{"compound": "InGaZnO₄ in the amorphous phase", "system": "O atom (bonded to 1 In, 1 Ga and 1 Zn at 1.81 to 2.10 Å), no defects, quench #7", "method": "DFT-r2SCAN", "remark": "such values missed their lab check; a learned potential made the glass; the sign means little, as η is near 1", "¹⁷O QCC (C_Q) [MHz]": -3.22, "quadrupolar asymmetry": 0.93}